Simulation summary

Crystal, Symmetry, experiment, Theory, Calculated energy band gap [eV]
Al2Se3 (aluminum selenide), "I4_1md, #109", Al2Se3 (α): band gap 3.1 eV, DFT-LDA, 2.36